Simulation summary

At the DFT-r2SCAN level, rhombohedral AlB₆N₄P₃ (R3m) shows a lowest optical phonon at the zone centre (negative if imaginary) of 109.2 cm⁻¹.